Simulation summary

According to DFT-r2SCAN, tetragonal RbMgH$_2$F in P4/mmm has a formation energy of -1.38 eV/atom.
According to DFT-HSE06, rhombohedral In$_4$BAs$_5$ in R3m has a formation energy of -0.07 eV/atom.
According to SevenNet-l3i5 (machine-learned potential), cubic Ba$_2$RuAlO$_6$ in Fm-3m (remark: not the ground state) has a formation energy of -2.23 eV/atom.
At the PET-OMAD-S (machine-learned potential) level, rhombohedral ordered Cd$_{0.6}$Hg$_{0.4}$Se$_{0.4}$Te$_{0.6}$ in R3m shows a formation energy of -0.32 eV/atom.
According to SevenNet-l3i5 (machine-learned potential), orthorhombic BaNi$_2$Si in Pmmn has a formation energy of -0.51 eV/atom.
According to DFT (LDA), monoclinic ordered Al$_{0.75}$Ga$_{0.25}$O in C2 (remark: doubtful: it includes the strain energy of another functional's geometry) has a formation energy of -2.50 eV/atom.
According to DFT-r2SCAN, In2Ga3As4Sb in R3m has a formation energy of -0.32 eV/atom.
At the vdW-DF3-opt1 level, orthorhombic ordered WSi$_{0.75}$Ge$_{1.25}$ in Imm2 shows a formation energy of -0.08 eV/atom.
At the DFT-HSE06 level, monoclinic Cd$_2$CuInSe$_4$ in Cm shows a formation energy of -0.65 eV/atom.
According to DFT (LDA), orthorhombic ordered In$_{0.25}$Ga$_{0.75}$As in Pmm2 (remark: doubtful: it includes the strain energy of another functional's geometry) has a formation energy of -0.29 eV/atom.
According to DFT (LDA), monoclinic Cs$_2$HgPbS$_4$ in C2 has a formation energy of -0.73 eV/atom.
According to rMS-RPBEl, trigonal BAl$_3$N$_2$As$_2$ in P3m1 has a formation energy of 0.10 eV/atom.